Compound  System  Theory  Remark  Result
SiO$_{2}$ layer on Si(111)  Si dangling bond (backed by three Si, a centre of the Pb family) near the interface, z = 0.9 Å into Si, with z = 0 at interface 2  HISS  one site in one model; the same calculation in HSE06 failed its lab check  defect level (+1/0) above E$_{V}$ of silicon 0.18 eV; defect level (0/-1) above E$_{V}$ of silicon 1.27 eV
O vacancy with added 2 H near the interface of Si4O5N2 on Si(001)  a-Si$_{4}$O$_{5}$N$_{2}$ side of interface 1, d = 0.3 Å  TASK  one site in one model; one charge is only metastable; the passivant doesn't stay bonded at the defect; the same calculation in HSE06 missed its lab check  defect level (+2/+1) above E$_{V}$ of silicon -0.05 eV; defect level (+2/0) above E$_{V}$ of silicon -1.33 eV; defect level (+1/0) above E$_{V}$ of silicon -2.61 eV